Relaxed structures from a DFT study of Ir on Zn's site in MgZn7Se8 (F-43m)

They can include metastable forms and reference structures, such as a clean host or a free molecule. Learned potentials proposed many of the starting structures, and made any amorphous part.

A periodic cell (IrMg4Se32Zn27, charge +1), relaxed in r2SCAN with forces of up to 0.20 eV/Å left:
64
Lattice="0 11.4043 0 -11.4043 0 0 0 0 11.4043" pbc="T T T"
Zn -8.571 2.83 0.015
Zn -0.028 5.697 0.02
Zn -5.707 11.377 0.02
Se -4.281 1.457 1.433
Se -7.153 4.248 1.438
Se -1.438 4.271 1.438
Se -9.947 7.122 1.432
Se -4.214 7.19 1.41
Se -7.133 9.965 1.438
Se -1.445 9.959 1.441
Se -9.949 1.454 1.478
Zn -2.827 0.029 2.826
Zn -2.81 5.779 2.808
Zn -11.374 8.579 2.826
Zn -5.627 8.591 2.81
Zn -8.537 0.012 2.856
Zn -11.394 2.865 2.857
Zn -5.723 2.883 2.858
Zn -8.521 5.677 2.854
Se -7.147 1.481 4.248
Se -9.924 4.256 4.246
Se -1.418 7.191 4.217
Se -4.214 9.983 4.217
Se -1.437 1.462 4.279
Se -4.3 4.449 4.283
Se -6.957 7.099 4.287
Se -9.941 9.968 4.278
Zn -2.827 8.576 5.638
Mg -5.69 0.004 5.686
Zn -8.615 2.789 5.681
Zn -2.872 2.888 5.712
Mg -11.401 5.713 5.686
Zn -8.517 8.531 5.712
Zn -0.024 11.379 5.7
Ir -5.84 5.559 5.811
Se -4.323 7.078 6.965
Se -10.008 1.395 7.136
Se -4.25 1.48 7.143
Se -1.45 4.251 7.145
Se -9.927 7.155 7.142
Se -7.152 9.952 7.144
Se -1.443 9.962 7.124
Se -7.239 4.171 7.267
Zn -2.863 0.004 8.526
Zn -2.865 5.676 8.52
Zn -11.401 8.544 8.527
Zn -5.727 8.537 8.519
Zn -5.67 2.777 8.634
Zn -0.025 2.832 8.558
Zn -8.634 5.735 8.635
Zn -8.569 11.378 8.557
Se -1.481 1.448 9.937
Se -4.24 4.251 9.935
Se -1.436 7.122 9.938
Se -7.153 7.162 9.933
Se -9.954 9.924 9.938
Se -4.283 9.967 9.937
Se -7.145 1.388 10.006
Se -10.017 4.257 10.008
Mg -11.394 0.01 11.389
Zn -2.848 2.854 11.395
Mg -5.69 5.714 11.397
Zn -8.547 8.554 11.395
Zn -2.826 8.579 11.367

A periodic cell (IrMg4Se32Zn27, charge +1, atomic moments summing to 1.6 μB), relaxed in r2SCAN with forces of up to 0.18 eV/Å left:
64
Lattice="0 11.4043 0 -11.4043 0 0 0 0 11.4043" pbc="T T T"
Zn -8.542 2.854 0.02
Zn -2.869 8.537 0.009
Se -4.281 1.443 1.426
Se -1.43 4.273 1.417
Se -9.967 7.13 1.414
Se -1.464 9.943 1.431
Se -7.13 9.979 1.412
Se -9.94 1.464 1.452
Se -7.145 4.261 1.477
Se -4.25 7.155 1.473
Zn -8.558 0.005 2.833
Zn -0.001 2.841 2.833
Zn -8.581 5.677 2.848
Zn -2.813 5.732 2.836
Zn -11.4 8.573 2.819
Zn -5.682 8.588 2.833
Zn -2.84 11.402 2.823
Zn -5.729 2.841 2.862
Se -7.166 1.456 4.245
Se -9.953 4.236 4.24
Se -1.43 7.176 4.225
Se -4.233 9.964 4.227
Se -1.417 1.416 4.262
Se -4.211 4.28 4.325
Se -7.143 7.187 4.306
Se -9.988 9.997 4.261
Zn -2.816 8.584 5.646
Mg -5.696 0.002 5.698
Zn -8.589 2.82 5.681
Mg -11.401 5.706 5.698
Ir -5.703 5.706 5.654
Zn -8.616 8.605 5.742
Zn -0.007 11.401 5.713
Zn -2.795 2.795 5.751
Se -4.284 7.1 7.038
Se -9.977 1.418 7.139
Se -7.128 4.277 7.121
Se -1.436 9.969 7.131
Se -4.231 1.441 7.166
Se -1.43 4.23 7.167
Se -9.963 7.173 7.166
Se -7.169 9.962 7.157
Zn -2.836 5.658 8.543
Zn -5.744 8.553 8.534
Zn -11.395 2.829 8.58
Zn -5.68 2.819 8.559
Zn -8.589 5.723 8.561
Zn -0.02 8.551 8.57
Zn -8.563 11.401 8.575
Zn -2.855 11.384 8.57
Se -1.468 1.45 9.944
Se -4.247 4.245 9.93
Se -7.157 7.152 9.928
Se -9.953 9.937 9.942
Se -7.133 1.437 9.977
Se -9.964 4.266 9.983
Se -1.451 7.119 9.969
Se -4.289 9.949 9.964
Mg -11.399 0.004 11.398
Zn -5.715 0.002 11.391
Zn -2.853 2.849 11.389
Mg -5.695 5.707 11.399
Zn -0.001 5.686 11.392
Zn -8.55 8.553 11.383

A periodic cell (IrMg4Se32Zn27, charge +3), relaxed in r2SCAN:
64
Lattice="0 11.4043 0 -11.4043 0 0 0 0 11.4043" pbc="T T T"
Zn -2.843 2.822 0.014
Zn -8.585 8.569 0.005
Zn -2.852 8.571 0.015
Se -4.287 1.43 1.436
Se -7.164 4.244 1.439
Se -1.445 4.275 1.432
Se -9.981 7.125 1.434
Se -7.139 9.969 1.432
Se -1.46 9.953 1.45
Se -9.953 1.462 1.458
Se -4.251 7.16 1.451
Zn -5.792 2.797 2.798
Zn -0.025 2.827 2.833
Zn -8.622 5.607 2.795
Zn -2.804 5.779 2.798
Zn -5.636 8.607 2.795
Zn -0.018 8.568 2.832
Zn -8.585 11.396 2.833
Zn -2.853 11.388 2.83
Se -7.169 1.439 4.233
Se -9.977 4.236 4.235
Se -1.454 7.162 4.24
Se -4.251 9.951 4.243
Se -1.451 1.427 4.271
Se -4.331 4.306 4.331
Se -7.105 7.076 4.325
Se -9.981 9.967 4.276
Zn -8.61 2.8 5.605
Zn -2.804 8.604 5.624
Mg -5.704 0.001 5.698
Zn -0.009 0.005 5.718
Ir -5.676 5.734 5.673
Mg -0.005 5.707 5.697
Zn -2.797 2.786 5.798
Zn -8.622 8.606 5.793
Se -7.042 4.366 7.035
Se -9.962 1.448 7.126
Se -4.33 7.078 7.101
Se -1.446 9.969 7.128
Se -4.239 1.433 7.167
Se -1.442 4.242 7.161
Se -9.976 7.168 7.167
Se -7.165 9.962 7.158
Zn -8.579 0.002 8.568
Zn -5.606 2.795 8.607
Zn 0.001 2.828 8.573
Zn -2.798 5.607 8.615
Zn -8.61 5.797 8.602
Zn -5.798 8.609 8.612
Zn -0.027 8.569 8.576
Zn -2.843 11.386 8.582
Se -1.465 1.458 9.944
Se -9.953 9.945 9.939
Se -7.137 1.449 9.953
Se -4.24 4.238 9.967
Se -9.96 4.274 9.953
Se -1.452 7.131 9.975
Se -7.169 7.168 9.963
Se -4.286 9.965 9.974
Zn -5.73 0.004 11.397
Mg 0 0.004 11.398
Zn -8.578 2.833 11.401
Mg -5.704 5.706 11.4
Zn -0.008 5.681 11.392

A periodic cell (IrMg4Se32Zn27, charge -1, atomic moments summing to 1.6 μB), relaxed in r2SCAN with forces of up to 0.23 eV/Å left:
64
Lattice="0 11.4043 0 -11.4043 0 0 0 0 11.4043" pbc="T T T"
Zn -8.541 2.861 0.01
Zn -0.018 5.699 0.011
Zn -5.705 11.385 0.011
Se -4.272 1.434 1.411
Se -1.419 4.262 1.417
Se -9.969 7.133 1.41
Se -4.227 7.181 1.44
Se -7.142 9.983 1.417
Se -1.453 9.951 1.446
Se -9.939 1.465 1.458
Se -7.148 4.256 1.456
Zn -2.846 0.013 2.842
Zn -2.856 5.689 2.84
Zn -5.718 8.549 2.846
Zn -11.391 8.558 2.841
Zn -8.537 0.017 2.857
Zn -11.386 2.867 2.859
Zn -5.662 2.892 2.87
Zn -8.513 5.742 2.87
Se -7.146 1.48 4.238
Se -9.923 4.257 4.239
Se -1.451 7.173 4.221
Se -4.23 9.953 4.223
Se -1.415 1.436 4.269
Se -4.275 4.34 4.271
Se -7.065 7.127 4.273
Se -9.968 9.989 4.268
Mg -5.69 0.007 5.689
Zn -8.587 2.816 5.713
Zn -2.872 2.895 5.66
Mg -11.398 5.714 5.689
Zn -8.51 8.532 5.66
Zn -2.865 8.538 5.709
Zn -0.022 11.382 5.702
Ir -5.841 5.56 5.825
Se -10.01 1.392 7.134
Se -4.239 1.482 7.144
Se -1.458 4.257 7.146
Se -4.286 7.117 7.062
Se -9.923 7.165 7.144
Se -7.146 9.945 7.144
Se -1.429 9.975 7.132
Se -7.263 4.141 7.269
Zn -2.861 0.013 8.53
Zn -0.016 2.858 8.537
Zn -2.876 5.739 8.508
Zn -11.391 8.543 8.53
Zn -5.665 8.527 8.507
Zn -8.542 11.386 8.536
Zn -5.709 2.814 8.592
Zn -8.591 5.694 8.59
Se -1.461 1.46 9.934
Se -4.237 4.256 9.926
Se -7.148 7.166 9.924
Se -9.943 9.943 9.934
Se -7.14 1.393 10.005
Se -10.011 4.263 10.005
Se -1.415 7.132 9.961
Se -4.274 9.989 9.961
Mg -11.397 0.006 11.395
Zn -2.856 2.861 11.386
Mg -5.691 5.713 11.396
Zn -8.541 8.546 11.384
Zn -2.845 8.561 11.376

A periodic cell (IrMg4Se32Zn27, charge -3), relaxed in r2SCAN with forces of up to 0.15 eV/Å left:
64
Lattice="0 11.4043 0 -11.4043 0 0 0 0 11.4043" pbc="T T T"
Zn 0 5.692 0.014
Zn -8.556 8.517 0.018
Zn -2.865 8.534 0.022
Se -4.294 1.408 1.411
Se -9.937 1.47 1.437
Se -7.148 4.237 1.448
Se -1.419 4.258 1.409
Se -7.148 9.998 1.41
Se -9.959 7.081 1.45
Se -4.254 7.155 1.486
Se -1.453 9.94 1.46
Zn -0.01 2.838 2.843
Zn -5.693 2.897 2.911
Zn -2.862 5.665 2.887
Zn -11.398 8.519 2.851
Zn -5.735 8.558 2.88
Zn -8.572 11.399 2.852
Zn -2.877 11.389 2.853
Zn -8.425 5.662 2.989
Se -7.174 1.442 4.237
Se -9.965 4.218 4.247
Se -4.202 4.216 4.246
Se -1.406 1.386 4.258
Se -1.469 7.173 4.255
Se -7.199 7.272 4.264
Se -4.229 9.936 4.261
Se -10.034 10.015 4.266
Ir -5.926 5.521 5.314
Mg -5.695 0.003 5.706
Zn -8.512 2.885 5.741
Zn -2.823 2.856 5.668
Mg -11.401 5.711 5.704
Zn -8.576 8.614 5.7
Zn -0.025 11.399 5.74
Zn -2.939 8.461 5.815
Se -4.465 6.947 6.92
Se -9.982 1.422 7.14
Se -7.103 4.306 7.061
Se -4.232 1.476 7.164
Se -1.46 4.261 7.173
Se -9.934 7.171 7.17
Se -7.148 9.959 7.191
Se -1.435 9.968 7.155
Zn -5.779 2.899 8.509
Zn -8.506 5.626 8.515
Zn -2.945 5.817 8.45
Zn -5.596 8.459 8.454
Zn -8.536 0.01 8.573
Zn -11.401 2.879 8.551
Zn -0.013 8.528 8.573
Zn -2.876 11.396 8.566
Se -1.462 1.465 9.944
Se -4.239 4.256 9.915
Se -7.157 7.17 9.924
Se -7.126 1.429 9.99
Se -9.986 4.281 9.989
Se -1.437 7.12 9.999
Se -9.942 9.935 9.954
Se -4.275 9.96 9.99
Mg -0.001 0 11.399
Zn -8.532 2.879 11.387
Zn -2.883 2.861 11.398
Mg -5.699 5.707 11.388
Zn -5.723 11.387 11.388

A periodic cell (IrMg4Se32Zn27, charge -2, atomic moments summing to 0.8 μB), relaxed in r2SCAN with forces of up to 0.19 eV/Å left:
64
Lattice="0 11.4043 0 -11.4043 0 0 0 0 11.4043" pbc="T T T"
Zn -5.729 0.003 0.012
Zn -11.4 5.674 0.013
Se -4.28 1.424 1.416
Se -9.944 1.462 1.445
Se -7.165 4.237 1.432
Se -1.442 4.261 1.405
Se -9.981 7.127 1.41
Se -7.143 9.964 1.403
Se -4.24 7.164 1.455
Se -1.457 9.95 1.45
Zn -0.011 2.857 2.838
Zn -0.008 8.532 2.843
Zn -8.545 11.396 2.835
Zn -2.875 11.395 2.85
Zn -5.659 2.902 2.877
Zn -2.9 5.648 2.882
Zn -8.507 5.744 2.867
Zn -5.756 8.506 2.879
Se -7.168 1.467 4.22
Se -9.936 4.235 4.218
Se -1.466 7.155 4.229
Se -4.249 9.933 4.232
Se -1.437 1.429 4.261
Se -4.351 4.353 4.325
Se -7.058 7.056 4.311
Se -9.977 9.971 4.257
Zn -2.905 2.906 5.65
Zn -8.502 8.499 5.64
Mg -5.702 0.009 5.681
Zn -0.001 0 5.684
Zn -8.562 2.841 5.736
Mg -11.392 5.701 5.68
Zn -2.819 8.581 5.71
Ir -5.659 5.76 5.964
Se -10 1.399 7.126
Se -4.248 1.475 7.143
Se -7.168 4.231 7.12
Se -1.462 4.253 7.141
Se -9.927 7.157 7.142
Se -7.15 9.935 7.137
Se -1.388 10.016 7.139
Se -4.156 7.232 7.177
Zn -2.863 0.018 8.533
Zn -5.747 2.88 8.518
Zn -0.008 2.86 8.524
Zn -8.523 5.654 8.516
Zn -2.839 5.741 8.541
Zn -11.383 8.543 8.532
Zn -5.661 8.548 8.529
Zn -8.537 11.392 8.524
Se -1.457 1.467 9.931
Se -4.239 4.254 9.915
Se -7.149 7.161 9.914
Se -9.936 9.947 9.931
Se -7.129 1.411 9.966
Se -9.991 4.271 9.966
Se -1.383 7.136 9.997
Se -4.273 10.014 9.992
Mg -11.401 0.002 11.39
Zn -8.551 2.849 11.374
Zn -2.878 2.849 11.382
Mg -5.695 5.706 11.391
Zn -8.551 8.527 11.378
Zn -2.86 8.546 11.395

A periodic cell (IrMg4Se32Zn27, atomic moments summing to 2.4 μB), relaxed in r2SCAN with forces of up to 0.24 eV/Å left:
64
Lattice="0 11.4043 0 -11.4043 0 0 0 0 11.4043" pbc="T T T"
Zn -5.715 11.395 0.003
Se -4.277 1.417 1.421
Se -7.16 4.246 1.442
Se -1.422 4.263 1.418
Se -9.985 7.13 1.415
Se -4.232 7.172 1.447
Se -7.139 9.98 1.424
Se -1.451 9.956 1.448
Se -9.94 1.461 1.46
Zn -5.713 2.849 2.832
Zn -8.57 5.683 2.828
Zn -2.83 5.716 2.827
Zn -5.699 8.555 2.835
Zn -0.001 8.565 2.839
Zn -2.852 11.393 2.846
Zn -8.551 0.008 2.858
Zn -0.002 2.84 2.853
Se -7.159 1.469 4.241
Se -9.947 4.238 4.237
Se -4.246 4.26 4.24
Se -7.155 7.146 4.241
Se -1.449 7.169 4.232
Se -4.243 9.942 4.237
Se -1.425 1.416 4.273
Se -9.979 9.984 4.272
Mg -5.695 0.008 5.695
Zn -8.572 2.838 5.705
Zn -2.839 2.851 5.704
Mg -11.397 5.709 5.695
Ir -5.697 5.707 5.699
Zn -8.559 8.557 5.703
Zn -2.844 8.555 5.691
Zn -0.01 11.392 5.708
Se -9.983 1.414 7.13
Se -7.153 4.258 7.149
Se -7.153 9.945 7.147
Se -1.431 9.979 7.133
Se -4.244 1.473 7.157
Se -1.448 4.246 7.153
Se -4.244 7.149 7.156
Se -9.943 7.167 7.161
Zn -2.864 0.008 8.545
Zn -0.009 2.84 8.546
Zn -8.549 11.387 8.542
Zn -5.711 2.839 8.567
Zn -8.575 5.703 8.57
Zn -2.833 5.683 8.566
Zn -5.713 8.559 8.557
Zn -0.001 8.551 8.552
Se -1.463 1.457 9.938
Se -4.242 4.237 9.944
Se -7.164 7.163 9.942
Se -9.944 9.945 9.938
Se -7.137 1.415 9.977
Se -9.986 4.263 9.977
Se -1.42 7.131 9.981
Se -4.277 9.986 9.975
Mg -11.395 0.009 11.395
Zn -8.556 2.844 11.402
Zn -2.858 2.839 11.4
Mg -5.694 5.71 11.398
Zn -0.005 5.689 11.403
Zn -8.559 8.55 11.398
Zn -2.843 8.568 11.398

A periodic cell (IrMg4Se32Zn27, charge +2, atomic moments summing to 0.8 μB), relaxed in r2SCAN with forces of up to 0.19 eV/Å left:
64
Lattice="0 11.4043 0 -11.4043 0 0 0 0 11.4043" pbc="T T T"
Zn -8.572 2.83 0.004
Zn -0.006 5.683 0
Zn -5.719 11.397 0.002
Se -4.273 1.441 1.424
Se -7.156 4.248 1.439
Se -1.436 4.275 1.433
Se -9.963 7.13 1.423
Se -4.227 7.177 1.431
Se -7.129 9.967 1.432
Se -1.447 9.957 1.443
Se -9.946 1.457 1.464
Zn -8.554 0.003 2.838
Zn -2.826 0.012 2.825
Zn -11.4 2.847 2.839
Zn -5.758 2.822 2.813
Zn -8.584 5.643 2.813
Zn -2.805 5.774 2.805
Zn -11.392 8.577 2.825
Zn -5.629 8.599 2.805
Se -7.159 1.461 4.242
Se -9.944 4.243 4.243
Se -1.43 7.178 4.224
Se -4.226 9.973 4.224
Se -1.428 1.444 4.272
Se -4.301 4.36 4.292
Se -7.044 7.103 4.292
Se -9.959 9.975 4.271
Zn -2.807 8.597 5.626
Mg -5.692 0.005 5.689
Zn -8.605 2.797 5.662
Mg -11.4 5.712 5.688
Ir -5.715 5.687 5.712
Zn -0.007 11.394 5.713
Zn -2.819 2.825 5.755
Zn -8.58 8.585 5.755
Se -4.297 7.107 7.048
Se -9.982 1.42 7.135
Se -7.124 4.279 7.127
Se -1.436 9.966 7.124
Se -4.245 1.462 7.155
Se -1.442 4.248 7.152
Se -9.942 7.158 7.154
Se -7.155 9.96 7.151
Zn -2.843 0.004 8.546
Zn -11.398 8.559 8.546
Zn -5.662 2.797 8.606
Zn -0.011 2.828 8.566
Zn -2.814 5.644 8.582
Zn -8.607 5.74 8.605
Zn -5.758 8.59 8.582
Zn -8.573 11.39 8.565
Se -1.468 1.455 9.941
Se -4.244 4.245 9.943
Se -7.159 7.159 9.941
Se -9.948 9.935 9.942
Se -7.142 1.419 9.977
Se -9.983 4.26 9.977
Se -1.426 7.132 9.958
Se -4.271 9.978 9.958
Mg -11.395 0.008 11.392
Zn -2.841 2.846 11.396
Mg -5.692 5.712 11.397
Zn -8.556 8.561 11.395
Zn -2.829 8.575 11.388

A periodic cell (IrMg4Se32Zn27, charge +1), relaxed in r2SCAN with forces of up to 0.25 eV/Å left:
64
Lattice="0 11.4043 0 -11.4043 0 0 0 0 11.4043" pbc="T T T"
Mg -11.403 0.043 0.023
Zn -2.822 2.817 0.01
Zn -2.83 8.566 0.008
Se -4.268 1.431 1.424
Se -7.101 4.283 1.42
Se -9.955 7.164 1.396
Se -7.145 10.01 1.427
Se -9.949 1.642 1.476
Se -1.272 4.225 1.47
Se -4.201 7.153 1.47
Se -1.441 9.965 1.463
Zn -5.692 2.873 2.83
Zn -8.509 5.74 2.766
Zn -5.731 8.523 2.85
Zn -11.393 8.554 2.834
Zn -2.934 11.324 2.819
Zn -8.57 0.034 2.868
Zn -2.819 5.686 2.882
Ir -0.127 2.701 2.998
Se -9.955 4.211 4.066
Se -7.147 1.478 4.222
Se -1.44 7.172 4.234
Se -4.268 4.277 4.272
Se -7.153 7.118 4.28
Se -4.276 9.899 4.255
Se -9.987 10 4.259
Se -1.578 1.32 4.396
Mg -5.706 0.003 5.697
Zn -8.567 2.83 5.671
Zn -5.702 5.709 5.694
Mg -0.001 5.676 5.658
Zn -2.862 8.523 5.716
Zn -8.563 8.573 5.695
Zn -2.941 2.887 5.794
Zn -11.382 11.341 5.768
Se -9.986 1.443 7.11
Se -1.442 4.241 7.146
Se -7.144 4.276 7.095
Se -4.281 7.112 7.138
Se -9.958 7.159 7.125
Se -7.171 9.956 7.149
Se -4.28 1.444 7.211
Se -1.442 9.949 7.155
Zn -8.561 0.003 8.535
Zn -8.544 5.734 8.519
Zn -2.831 5.697 8.545
Zn -5.706 8.57 8.537
Zn -11.392 2.869 8.554
Zn -5.733 2.852 8.583
Zn -0.004 8.527 8.577
Zn -2.861 11.388 8.582
Se -1.44 1.466 9.932
Se -9.953 4.307 9.941
Se -7.157 7.18 9.926
Se -9.957 9.978 9.946
Se -7.15 1.419 9.986
Se -4.204 4.233 9.952
Se -1.429 7.11 9.998
Se -4.281 9.968 9.994
Zn -5.7 0.006 11.399
Zn -8.502 2.938 11.36
Zn -11.345 5.725 11.38
Mg -5.657 5.742 11.366
Zn -8.544 8.586 11.373

A periodic cell (IrMg4Se32Zn27, charge +1, atomic moments summing to 1.6 μB), relaxed in r2SCAN with forces of up to 0.22 eV/Å left:
64
Lattice="0 11.4043 0 -11.4043 0 0 0 0 11.4043" pbc="T T T"
Mg -0.01 0.035 0.024
Se -4.287 1.417 1.414
Se -7.12 4.263 1.44
Se -1.456 4.296 1.395
Se -9.983 7.126 1.421
Se -7.148 9.977 1.422
Se -9.883 1.526 1.516
Se -4.239 7.192 1.451
Se -1.444 9.961 1.468
Zn -5.684 2.86 2.841
Ir -0.007 2.877 2.827
Zn -8.51 5.729 2.798
Zn -11.401 8.554 2.849
Zn -2.89 11.377 2.83
Zn -2.9 5.733 2.879
Zn -5.722 8.552 2.867
Zn -8.512 11.372 2.918
Se -7.114 1.453 4.247
Se -9.881 4.174 4.192
Se -1.447 7.152 4.227
Se -1.438 1.431 4.279
Se -4.287 4.286 4.285
Se -7.148 7.127 4.288
Se -4.231 9.923 4.253
Se -9.983 9.976 4.282
Zn -8.507 2.776 5.743
Zn -2.893 2.873 5.736
Zn -5.715 5.712 5.717
Mg -0.009 5.675 5.671
Zn -2.837 8.526 5.712
Zn -8.57 8.552 5.723
Zn -11.393 11.387 5.725
Mg -5.675 11.384 5.719
Se -9.98 1.416 7.139
Se -1.447 4.236 7.15
Se -7.145 4.281 7.127
Se -9.967 7.146 7.141
Se -4.283 7.133 7.128
Se -1.431 9.98 7.123
Se -4.233 1.446 7.184
Se -7.17 9.947 7.158
Zn -8.572 5.721 8.549
Zn -2.838 5.711 8.526
Zn -5.716 8.557 8.548
Zn -0.006 8.56 8.546
Zn -5.722 2.835 8.553
Zn -11.402 2.853 8.552
Zn -8.567 11.378 8.56
Zn -2.84 11.387 8.577
Se -1.451 1.473 9.948
Se -4.243 4.254 9.912
Se -7.177 7.174 9.934
Se -7.146 1.414 9.981
Se -9.982 4.286 9.971
Se -1.433 7.143 9.965
Se -9.968 9.963 9.964
Se -4.283 9.975 9.976
Zn -2.906 2.822 11.366
Zn -8.508 2.913 11.368
Zn -11.396 5.734 11.37
Mg -5.682 5.734 11.374
Zn -8.576 8.552 11.391
Zn -2.835 8.582 11.4
Zn -5.716 11.386 11.397

A periodic cell (IrMg4Se32Zn27, charge +3), relaxed in r2SCAN:
64
Lattice="0 11.4043 0 -11.4043 0 0 0 0 11.4043" pbc="T T T"
Mg -5.698 5.701 0.001
Se -4.298 1.417 1.425
Se -9.982 7.129 1.436
Se -7.135 9.97 1.426
Se -9.966 1.495 1.545
Se -7.146 4.227 1.476
Se -1.408 4.224 1.477
Se -4.228 7.154 1.463
Se -1.442 9.918 1.453
Zn -2.903 11.328 2.739
Ir -11.397 2.882 2.829
Zn -8.499 5.749 2.775
Zn -5.696 2.833 2.868
Zn -5.688 8.547 2.877
Zn -0.015 8.531 2.861
Zn -2.919 5.758 2.954
Zn -8.489 11.31 2.959
Se -7.155 1.454 4.25
Se -1.347 1.512 4.189
Se -9.963 4.16 4.21
Se -4.207 9.953 4.25
Se -4.299 4.277 4.285
Se -7.138 7.11 4.281
Se -1.458 7.164 4.252
Se -9.983 9.944 4.281
Zn -5.709 5.719 5.735
Mg -0.044 5.729 5.737
Zn -8.536 8.538 5.734
Zn -2.853 8.542 5.732
Mg -5.684 11.389 5.716
Zn -8.487 2.746 5.798
Zn -2.903 2.962 5.777
Zn -11.306 11.346 5.761
Se -7.133 4.276 7.137
Se -4.275 7.128 7.14
Se -1.416 9.991 7.115
Se -9.981 1.421 7.161
Se -4.208 1.452 7.152
Se -1.441 4.248 7.187
Se -9.933 7.146 7.163
Se -7.152 9.939 7.167
Zn -5.687 2.825 8.559
Zn -0.014 2.842 8.573
Zn -8.543 5.716 8.576
Zn -2.853 5.713 8.56
Zn -11.393 8.549 8.558
Zn -5.708 8.539 8.569
Zn -8.536 11.372 8.569
Zn -2.854 11.374 8.564
Se -1.458 1.45 9.941
Se -7.139 1.422 9.997
Se -4.227 4.24 9.952
Se -9.983 4.267 9.975
Se -1.419 7.115 9.989
Se -7.154 7.152 9.954
Se -9.933 9.944 9.962
Se -4.274 9.967 9.981
Zn -2.92 2.747 11.346
Zn -8.499 2.93 11.356
Zn -11.326 5.754 11.353
Zn -8.544 8.529 11.39
Zn -2.854 8.541 11.393
Zn -5.711 11.371 11.388
Mg -0.045 11.37 11.377

A periodic cell (IrMg4Se32Zn27, charge -1, atomic moments summing to 1.6 μB), relaxed in r2SCAN with forces of up to 0.25 eV/Å left:
64
Lattice="0 11.4043 0 -11.4043 0 0 0 0 11.4043" pbc="T T T"
Zn -5.682 0.016 0.008
Mg -11.378 0.056 0.032
Zn -8.535 2.846 0.012
Zn -2.813 2.896 0.018
Zn -2.833 8.575 0.004
Se -4.25 1.439 1.42
Se -7.126 4.267 1.439
Se -1.364 4.284 1.416
Se -9.958 7.133 1.412
Se -7.118 9.991 1.418
Se -9.934 1.529 1.459
Se -4.232 7.177 1.452
Se -1.441 9.962 1.459
Zn -8.57 0.048 2.811
Zn -5.687 2.866 2.836
Zn -2.811 5.682 2.806
Zn -11.381 8.557 2.841
Zn -8.547 5.681 2.861
Zn -5.729 8.529 2.851
Zn -2.886 11.366 2.862
Ir -0.173 2.708 2.979
Se -7.144 1.471 4.231
Se -9.945 4.231 4.174
Se -1.444 7.165 4.225
Se -4.275 9.903 4.25
Se -4.251 4.284 4.263
Se -7.129 7.127 4.287
Se -9.97 10.003 4.261
Se -1.571 1.281 4.425
Mg -11.379 5.669 5.648
Mg -5.7 0.007 5.695
Zn -2.887 2.845 5.742
Zn -8.572 2.889 5.654
Zn -5.684 5.696 5.684
Zn -2.839 8.537 5.693
Zn -8.565 8.567 5.684
Zn -0.004 11.368 5.74
Se -9.97 1.44 7.106
Se -1.444 4.246 7.148
Se -7.119 4.285 7.113
Se -4.275 7.131 7.124
Se -9.956 7.168 7.138
Se -4.274 1.453 7.202
Se -1.435 9.948 7.157
Se -7.17 9.953 7.153
Zn -8.565 0.015 8.542
Zn -8.565 5.707 8.524
Zn -2.835 5.702 8.536
Zn -5.711 8.56 8.547
Zn -2.839 0.008 8.568
Zn -11.382 2.862 8.55
Zn -5.73 2.852 8.573
Zn -0.001 8.537 8.568
Se -1.445 1.477 9.94
Se -4.235 4.251 9.929
Se -7.176 7.174 9.933
Se -9.957 9.966 9.939
Se -7.124 1.412 9.976
Se -9.956 4.291 9.974
Se -1.438 7.138 9.971
Se -4.274 9.982 9.975
Mg -5.684 5.725 11.383
Zn -0.013 5.709 11.398
Zn -8.565 8.581 11.401

A periodic cell (IrMg4Se32Zn27, charge -3), relaxed in r2SCAN with forces of up to 0.19 eV/Å left:
64
Lattice="0 11.4043 0 -11.4043 0 0 0 0 11.4043" pbc="T T T"
Zn -8.604 8.522 0.016
Mg -11.376 0.042 0.071
Zn -8.65 2.757 0.133
Zn -2.763 2.867 0.076
Zn -0.081 5.601 0.115
Se -4.329 1.392 1.353
Se -4.301 7.171 1.419
Se -7.133 9.933 1.41
Se -1.474 9.871 1.393
Se -7.146 4.201 1.469
Se -9.999 7.105 1.458
Se -10.046 1.485 1.641
Se -1.384 4.179 1.594
Zn -3.027 11.217 2.706
Zn -2.865 5.718 2.767
Zn -8.54 11.399 2.814
Zn -5.654 2.821 2.884
Zn -8.534 5.677 2.861
Zn -5.782 8.477 2.883
Zn -0.008 8.584 2.897
Ir -0.162 2.735 3.501
Se -1.468 7.154 4.249
Se -1.861 1.011 4.326
Se -7.111 1.43 4.269
Se -9.814 4.265 4.282
Se -4.256 4.322 4.26
Se -7.156 7.092 4.337
Se -4.339 9.812 4.263
Se -9.961 10.018 4.286
Zn -10.891 0.893 4.985
Zn -2.028 3.373 4.979
Zn -8.455 2.91 5.748
Mg -11.397 5.609 5.658
Zn -5.664 5.686 5.74
Zn -8.594 8.569 5.732
Mg -5.602 0.032 5.76
Zn -2.796 8.587 5.771
Se -1.378 9.997 7.117
Se -9.891 1.475 7.182
Se -4.194 1.521 7.167
Se -7.054 4.29 7.217
Se -1.444 4.267 7.238
Se -9.974 7.145 7.175
Se -4.263 7.121 7.164
Se -7.155 9.946 7.166
Zn -0.108 8.543 8.538
Zn -2.867 11.379 8.457
Zn -5.67 2.716 8.596
Zn -11.4 2.832 8.581
Zn -8.598 5.666 8.567
Zn -2.882 5.657 8.598
Zn -5.728 8.528 8.562
Zn -8.583 11.358 8.577
Se -7.2 1.394 10.021
Se -1.458 1.426 9.962
Se -4.247 4.192 10
Se -9.985 4.256 10.048
Se -7.194 7.14 9.956
Se -1.439 7.061 10.014
Se -9.99 9.913 9.968
Se -4.292 9.962 9.954
Mg -5.727 5.657 11.396
Zn -2.879 8.512 11.35
Zn -5.744 11.368 11.364
